First-principles data

Compound & Space group & Functional & Calculated electronic band gap [eV] \\
\hline
orthorhombic strontium tin oxide SrSnO2 & #59 & HSE06 & 1.79 \\
monoclinic cesium cerium palladium chloride CsCePdCl6 & #5 & HSE06 & 2.77 \\
La2PdGe2 & C2/m & r²SCAN & 0.00 \\
Na4SnSi2Se6 & C2 & HSE06 & 2.33 \\
K2CaRhO4 & P2/m & r²SCAN & 0.00 \\
triclinic copper plutonium fluoride CuPuF6 & #2 & HSE06 & 3.44 \\
triclinic C15H16O5 & #2 & HSE06 & 3.47 \\
Sr6BiAs2I3 & C2/m & r²SCAN+rVV10 & 1.55 \\
Ca2PdZn2P3 & P63/mmc & r²SCAN & 0.00 \\
monoclinic strontium lanthanum selenide Sr5LaSe6 & #12 & r²SCAN+rVV10 & 0.00 \\
NaCr2RhO8 & C2/m & HSE06 & 2.10 \\
orthorhombic barium yttrium copper oxide BaYCuO3 & #63 & r²SCAN & 3.19 \\
tetragonal ZnCoGeO4 & #91 & HSE06 & 3.09 \\
monoclinic nickel gallium selenide Ni2GaSe3 & #9 & HSE06 & 1.16 \\
triclinic C26H32Cl2N4NiO2 & #2 & HSE06 & 3.97 \\
orthorhombic calcium iron oxide Ca2Fe2O7 & #74 & HSE06 & 0.21 \\
CaScCo4 & F-43m & r²SCAN & 0.00 \\
monoclinic lithium gadolinium orthoborate (Li6Gd(BO3)3) & #14 & HSE06 & 6.45 \\
rhombohedral gadolinium gold sulfide GdAuS2 & #166 & r²SCAN+rVV10 & 2.04 \\
Sn(SH)I & C2/m & r²SCAN+rVV10 & 1.69 \\
monoclinic cobalt manganese oxide CoMnO3 & #12 & HSE06 & 1.89 \\
orthorhombic intermetallic SrPtZn2Al & #44 & r²SCAN & 0.00 \\
triclinic Rb2Na4P6O18·6H2O & #2 & HSE06 & 7.06 \\
trigonal Cr3SCl7 & #156 & r²SCAN+U+rVV10 & 2.15 \\
trigonal thorium osmium bromide Th4Os2Br3 & #164 & r²SCAN+rVV10 & 0.00 \\
C6H2Cl3OTl & C2/c & HSE06 & 3.36 \\
rhombohedral lithium cobalt chromium oxide Li3CoCr3O8 & #166 & r²SCAN+U & 1.03 \\
triclinic TlGeBrF6 & #1 & HSE06 & 2.16 \\
rhombohedral SiAsSe3 & #148 & HSE06 & 1.77 \\
rhombohedral potassium plutonium oxide K8PuO6 & #148 & HSE06 & 0.00 \\
K2Zn(SO4)2·6H2O Tutton salt & - & HSE06 & 6.93 \\
monoclinic zinc iron aluminum oxide Zn3Fe2Al4O12 & #12 & HSE06 & 3.48 \\